We ran r²SCAN on BaSrMn₂O₆ [P6̄m2, #187] (+2.4% axial strain in the [11̄00] direction) (remark: not the ground state; doubtful) and found that its hole mass (harmonic mean over directions) is 3.189 m_e.